DFT (r2SCAN) run on Mg2Pt5Cu (I4/mmm) finished: real part of the dielectric function at 633 nm = -5.2, dielectric loss factor ε″ at 633 nm wavelength = 21
DFT (r2SCAN) run on CuAu2ZnAl (P21/m) finished: real part of the dielectric function at 633 nm = -14, dielectric loss factor ε″ at 633 nm wavelength = 20
DFT (r2SCAN) run on La2ZnIn (P4/mmm) finished: real part of the dielectric function at 633 nm = -0.73, dielectric loss factor ε″ at 633 nm wavelength = 22
DFT (r2SCAN) run on Y6PtP2Se3 (C2/m) finished: real part of the dielectric function at 633 nm = 2.5, dielectric loss factor ε″ at 633 nm wavelength = 4.5
DFT (r2SCAN) run on Pd2PtAg (R-3m) finished: real part of the dielectric function at 633 nm = -13, dielectric loss factor ε″ at 633 nm wavelength = 18
DFT (r2SCAN) run on BaLaAg2 (Pmn21) finished: real part of the dielectric function at 633 nm = -3.3, dielectric loss factor ε″ at 633 nm wavelength = 10
DFT (r2SCAN) run on Y3ScC2Te2 (P3m1) finished: real part of the dielectric function at 633 nm = 11, dielectric loss factor ε″ at 633 nm wavelength = 9.4
DFT (r2SCAN) run on Y2AgAl (Fm-3m) finished: real part of the dielectric function at 633 nm = -1.6, dielectric loss factor ε″ at 633 nm wavelength = 15